Computed values

trigonal Sn5Ge7Si4 [P3m1], substitutional Sb on the Sn site (next to 3 Si and 1 Sn), 1/15 substitution
functional: MS-B86bl
remark: doubtful: it includes the strain energy of another functional's geometry
substitution energy E_sub: 0.73 eV

monoclinic SrSbO2Cl (010) surface [P21/m], 4.2-Å-thick slab
functional: HSE06
theoretical bandgap: 3.93 eV

orthorhombic Mo2S3Se [Pmc21], neutral Cu interstitial, 24-atom supercell, elemental reference states
functional: r2SCAN
remark: doubtful: it includes the strain energy of another functional's geometry
ΔEf: 1.27 eV

orthorhombic MgPdGa (010) surface [Pnma], 8.3-Å-thick slab
functional: r²SCAN+SOC
remark: doubtful: it includes the strain energy of another functional's geometry
surface energy: 1.20 J m⁻²